non-crystalline In-Zn oxide of metal composition In:Zn = 2:1, O atom (bonded to 1 In and 2 Zn at 1.91 to 2.04 Å), defect-free, quenched sample 5 | LAK on r2SCAN geometries (remark: such values missed their lab check; a learned potential made the glass) | C_Q (e²qQ/h) of ¹⁷O 5.52 MHz
non-crystalline In–Ga–Zn oxide with [In]:[Ga]:[Zn] = 1:1:4, O atom (bonded to 1 In and 3 Zn; 3.74 Å from the defect) at interstitial H (charge -1; as a hydroxyl; nearest metals Zn at 2.3 Å, Zn at 2.5 Å, Zn at 2.5 Å, Zn at 2.6 Å and Zn at 2.9 Å) | r²SCAN (remark: such values missed their lab check; a learned potential made the glass; metals trap two of the electrons, and in HSE06 such forms are almost never as stable as charge +1; includes a lasting rearrangement of the glass) | C_Q (e²qQ/h) of ¹⁷O -1.90 MHz | asymmetry parameter of the nuclear quadrupole interaction 0.52